SevenNet-0 (machine-learned potential) predicts that cubic TaHf7 (Im-3m) (remark: doubtful: the cell and its end members may not have kept one structure) has an enthalpy of mixing ΔH_mix with respect to pure Im-3m tantalum and Im-3m hafnium of 40.69 meV atom⁻¹.

RPA@r2SCAN gives HfTa (Pm-3m) an enthalpy of mixing ΔH_mix with respect to pure Im-3m tantalum and Im-3m hafnium of 97.09 meV atom⁻¹.